| Formula | Space group | System | Theory | Result |
|---|---|---|---|---|
| Nb2Cu3O8 | #2 | - | r2SCAN shifted to the HSE06 gap | direct absorption onset at α = 1 μm⁻¹ 3.63 eV; computed optical absorption onset relative to Eg 0.12 eV; direct absorption onset at α = 10 μm⁻¹ 3.85 eV; optical absorption coefficient for vertical transitions at a wavelength of 589 nm 0.00 per μm; ideal solar cell efficiency η (thickness L = 0.5 μm, direct absorption) 0.8 % |
| Sn2CoSc3 | #62 | Mössbauer signal from 119Sn nuclei | r2SCAN meta-GGA | site-averaged isomer shift δIS (CaSnO3 or SnO2 reference) 1.71 mm/s |
| BaNaIF2 | #99 | - | r2SCAN+rVV10 | average Bader volume per Na atom 9.4 Å^3; average Bader volume per Ba atom 25.5 Å^3; average Bader volume per I atom 55.1 Å^3; average Bader volume per F atom 17.9 Å^3 |
| VIn2LiCl5 | #36 | - | r2SCAN+U+rVV10 | number of electrons in occupied 5s states per In atom 1.9; In 5s-band center vs. VBM (occupied states) -2.82 eV; number of electrons in occupied 5p states per In atom 0.8; number of electrons in occupied 3d states per V atom 3.6; V 3d-band center vs. VBM (occupied states) -1.18 eV; number of electrons in occupied 3p states per Cl atom 5.5 |